First-principles data

Crystal, Symmetry, Method, Remark, Result
barium actinium telluride (BaAcTe4), P4mm, r²SCAN+rVV10, -, net magnetization 0.00 μ_B/atom
thortveitite-type Y2Si2O7, -, r2SCAN meta-GGA, without LO-TO splitting, highest optical phonon frequency at Γ 1081 cm^-1
NiCr2Se2S2, C2/m, r²SCAN+rVV10, -, "DOS effective mass of electrons mde 1.57 mₑ; m*e along the lightest axis 0.62 mₑ; maximum directional electron effective mass 2.42 mₑ; vertical energy gap from the conduction band edge to the next band up 0.81 eV; m*_DOS,h 0.98 mₑ; mh* along the lightest direction 0.45 mₑ"
HfZrAu intermetallic, I4mm, r2SCAN meta-GGA, -, bulk resistivity at room temperature 27.4 uOhm cm
actinium beryllium oxide (Ac2BeO4), P2_1/c, "r²SCAN, of the electrons alone, at long wavelengths", -, refractive index 2.075; birefringence δ 0.043
NaAlGe, P4/nmm, DFT (PBEsol), -, logarithmic average phonon frequency ω_log 12.8 meV; clean-limit London penetration depth 122 nm; superconducting coherence length in the clean limit 2327 nm; λep⟨(ħω)²⟩ 124 meV²
Sc2RuZn3 intermetallic, R-3m, r2SCAN meta-GGA, -, formation enthalpy -0.46 eV per atom
Tl2C2O4, P2_1/c, r²SCAN+rVV10, -, crystal density 6.76 g/cm³; formation energy with respect to competing phases 39 meV atom⁻¹; cohesive energy Ec 5.09 eV per atom
RhSn4 intermetallic, P3_121, r2SCAN meta-GGA, -, mean atomic volume 23.3 Å3/atom
Ni3Bi2Se2, C2/m, r2SCAN meta-GGA, -, transport spin polarization (negative if minority spins dominate) 0.0 %; minimum plasma energy ħω_p over all directions 3.06 eV; largest plasma energy ħω_p along any direction 3.95 eV; ρλ product 22.9 10⁻¹⁶ Ω m²; ρ × λ (best axis) 18.2 10⁻¹⁶ Ω m²; ρ0λ along the worst transport axis 32.1 10⁻¹⁶ Ω m²
tungsten silicide (WSi), P2_13, DFT (PBEsol), -, "square-wire resistivity ρ (w = 8 nm, T = 300 K) 75.1 uOhm cm"
strontium indium nitride (Sr5In4N2), Immm, "r²SCAN+rVV10, from the Fermi surface", -, mean free-carrier plasma frequency ωpl 3.36 eV